Calculated properties

formula  system  functional  remark  lowest segregation energy, referenced to a substitutional site in bulk Mo (negative values favour segregation) [eV]
Al at the Σ7 (321)[-111] symmetric tilt grain boundary in bcc Mo  one solute atom per 0.93 nm²  RPBE  the same calculation in r2SCAN missed its lab check  -0.34